First-principles data

| crystal | symmetry | case | theory | remark | highest-frequency Γ mode without LO–TO splitting [cm-1] |
|---|---|---|---|---|---|
| TaO | R-3m | at 8 GPa | HSE06 hybrid DFT | without LO-TO splitting | 408 |
| SrPbHgO2ICl | Cm | - | DFT (PBEsol) | without LO-TO splitting | 566 |
| CsAgTe | P-6m2 | - | PET-MAD-S 1.6 (machine-learned potential) | without LO-TO splitting | 130 |
| Cs2GeCl5Br | I4mm | +1.6% uniaxial strain along [110] | DFT (PBEsol) | without LO-TO splitting | 296 |